| compound | symmetry | system | theory | remark | result |
|---|---|---|---|---|---|
| YHBrI | P-3m1 | - | r2SCAN+D3(BJ) | - | elastic stiffness constant C13 6.51 GPa; elastic stiffness constant C33 29.86 GPa; elastic stiffness constant C44 6.30 GPa; Poisson's ratio (Voigt–Reuss–Hill average) 0.247 |
| 1T-VS2 | - | - | r2SCAN+D3(BJ) | - | elastic stiffness constant C13 15.89 GPa; elastic stiffness constant C33 50.03 GPa; elastic stiffness constant C44 17.27 GPa; Poisson's ratio (Voigt–Reuss–Hill average) 0.207 |
| Mn2Co3Si | P6_3/mmc | same cell size and shape as Ti2Co3Si | r²SCAN | - | elastic stiffness constant C13 104.1 GPa; elastic stiffness constant C33 258.0 GPa; elastic stiffness constant C44 63.38 GPa; largest on-site spin moment 3.768 μ_B; Poisson's ratio (Voigt–Reuss–Hill average) 0.304; polycrystalline longitudinal sound velocity 5.970 km s⁻¹ |
| NbFe2Ni5 | I4/mmm | same cell size and shape as CrFe2Ni5 | r²SCAN | doubtful: it relaxed to a cell whose proportions differ from the given one's by over 8% | elastic stiffness constant C13 214.4 GPa; elastic stiffness constant C33 298.2 GPa; elastic stiffness constant C44 141.0 GPa; largest on-site spin moment 2.816 μ_B; Poisson's ratio (Voigt–Reuss–Hill average) 0.342; polycrystalline longitudinal sound velocity 6.036 km s⁻¹ |
| NaIn4I5 | R-3m | - | r²SCAN | - | elastic stiffness constant C13 14.07 GPa; elastic stiffness constant C33 21.69 GPa; elastic stiffness constant C44 11.83 GPa; Poisson's ratio (Voigt–Reuss–Hill average) 0.326; polycrystalline longitudinal sound velocity 2.301 km s⁻¹; isotropic aggregate VS 1.169 km s⁻¹ |
| Ta2ZnC | R-3m | on the lattice of Mo2ZnC | PBEsol | - | elastic stiffness constant C13 180.6 GPa; elastic stiffness constant C33 384.9 GPa; elastic stiffness constant C44 143.5 GPa; Poisson's ratio (Voigt–Reuss–Hill average) 0.308; polycrystalline longitudinal sound velocity 5.537 km s⁻¹; isotropic aggregate VS 2.919 km s⁻¹ |
| Sr2TeBr2 | R-3m | - | r2SCAN+D3(BJ) | - | elastic stiffness constant C13 10.90 GPa; elastic stiffness constant C33 20.24 GPa; elastic stiffness constant C44 6.94 GPa; Poisson's ratio (Voigt–Reuss–Hill average) 0.279 |
| ordered In0.2Al0.8P0.8As0.2 | I-4 | - | PBEsol | - | elastic stiffness constant C13 61.25 GPa; elastic stiffness constant C33 117.2 GPa; elastic stiffness constant C44 54.45 GPa; Poisson's ratio (Voigt–Reuss–Hill average) 0.278; empirical-model Hv 6.275 GPa; polycrystalline longitudinal sound velocity 6.489 km s⁻¹ |
| Sr2SeI2 | P-3m1 | - | rev-vdW-DF2 | - | elastic stiffness constant C13 10.24 GPa; elastic stiffness constant C33 23.99 GPa; elastic stiffness constant C44 6.78 GPa; median energy of optical transitions 6.238 eV; Poisson's ratio (Voigt–Reuss–Hill average) 0.274 |
| LaBiCu2O4 | P-3m1 | same cell size and shape as LaYCu2O4 | r²SCAN | - | elastic stiffness constant C13 117.6 GPa; elastic stiffness constant C33 241.7 GPa; elastic stiffness constant C44 1.16 GPa; Poisson's ratio (Voigt–Reuss–Hill average) 0.451 |
| Mg3Cd4Se7 | R3m | - | PBEsol | - | elastic stiffness constant C13 35.03 GPa; elastic stiffness constant C33 78.88 GPa; elastic stiffness constant C44 13.29 GPa; Poisson's ratio (Voigt–Reuss–Hill average) 0.362; polycrystalline longitudinal sound velocity 3.874 km s⁻¹; isotropic aggregate VS 1.803 km s⁻¹ |
| Eu2InBi5 | I4/mmm | - | HSE06 | not the ground state | elastic stiffness constant C13 38.73 GPa; elastic stiffness constant C33 51.39 GPa; elastic stiffness constant C44 21.91 GPa; largest on-site spin moment 6.991 μ_B; Poisson's ratio (Voigt–Reuss–Hill average) 0.348; polycrystalline longitudinal sound velocity 2.557 km s⁻¹ |
| Cd5OTe4 | I-4m2 | - | PBEsol | - | elastic stiffness constant C13 40.79 GPa; elastic stiffness constant C33 52.31 GPa; elastic stiffness constant C44 10.68 GPa; Poisson's ratio (Voigt–Reuss–Hill average) 0.389; polycrystalline longitudinal sound velocity 3.224 km s⁻¹; isotropic aggregate VS 1.374 km s⁻¹ |
| LaCuCdAs2 | P3m1 | - | HSE06 | - | elastic stiffness constant C13 33.19 GPa; elastic stiffness constant C33 77.68 GPa; elastic stiffness constant C44 14.65 GPa; Poisson's ratio (Voigt–Reuss–Hill average) 0.296 |
| CsK2Au3Sb2 | R-3m | - | WC | - | elastic stiffness constant C13 15.74 GPa; elastic stiffness constant C33 40.43 GPa; elastic stiffness constant C44 14.71 GPa; Poisson's ratio (Voigt–Reuss–Hill average) 0.275; polycrystalline longitudinal sound velocity 2.304 km s⁻¹; isotropic aggregate VS 1.284 km s⁻¹ |
| CaAg2S2 | P-3m1 | - | PBEsol | - | elastic stiffness constant C13 49.33 GPa; elastic stiffness constant C33 104.1 GPa; elastic stiffness constant C44 32.76 GPa; median energy of optical transitions 4.841 eV; Poisson's ratio (Voigt–Reuss–Hill average) 0.313; polycrystalline longitudinal sound velocity 4.555 km s⁻¹ |